Simulation summary

Compound	Space group	Theory	Remark	Mixing energy relative to TaPd₂ and NbPd₂ in the Immm structure [meV per atom]
TaNbPd4	C2/m	revTPSS	doubtful: it includes the strain energy of another functional's geometry	0.801